Simulation summary

Cu at the (10-12)[1-210] symmetric tilt grain boundary in hcp Ru, substituting for Ru, 1.46 solute atoms per nm²
functional: PBEsol + Landauer transport
remark: the same calculation in r2SCAN missed its lab check on pure metals' clean boundaries; may not be converged
change in specific resistance relative to the clean grain boundary: -0.009 fΩ m²
Sharvin-corrected specific resistance: 0.535 fΩ m²
mean reflection coefficient for electrons: 48.1 %
Landauer conductance divided by cross-sectional area: 0.8989 ×10¹⁵ S/m²

Ni at the Σ7 (321)[-111] symmetric tilt grain boundary in bcc W, substituting for W, 1.06 solute atoms per nm²
functional: PBEsol + Landauer transport
remark: the same calculation in r2SCAN missed its lab check on pure metals' clean boundaries; may not be converged
change in specific resistance relative to the clean grain boundary: 0.1 fΩ m²
Sharvin-corrected specific resistance: 1.21 fΩ m²
mean reflection coefficient for electrons: 52.4 %
Landauer conductance divided by cross-sectional area: 0.4348 ×10¹⁵ S/m²

aluminum at the Σ3 (111) coherent twin boundary with a [1-10] tilt axis in fcc copper, substituting for Cu, 6.02 solute atoms per nm²
functional: r²SCAN + Landauer transport
remark: this method missed its lab check on pure metals' clean boundaries; the solute hardly binds there; the solute's site lies off the boundary plane; may not be converged
change in specific resistance relative to the clean grain boundary: 0.0672 fΩ m²
Sharvin-corrected specific resistance: 0.0923 fΩ m²
mean reflection coefficient for electrons: 9.34 %
Landauer conductance divided by cross-sectional area: 1.012 ×10¹⁵ S/m²

interstitial O at the asymmetric 52.2° grain boundary (3 -4 0)/(2 -11 10) (Σ75) in CsCl-type RuAl, site ranked 16 of 127 from the most stable by a learned potential, 0.75 solute atoms per nm²
functional: LAK + Landauer transport
remark: the same calculation in r2SCAN missed its lab check on pure metals' clean boundaries
change in specific resistance relative to the clean grain boundary: 0.051 fΩ m²
Sharvin-corrected specific resistance: 1.46 fΩ m²
mean probability of electron backscattering into the (3 -4 0) grain for incidence from that grain: 66.4 %
mean probability of electron backscattering into the (2 -11 10) grain for incidence from that grain: 66.6 %
Landauer conductance divided by cross-sectional area: 0.4542 ×10¹⁵ S/m²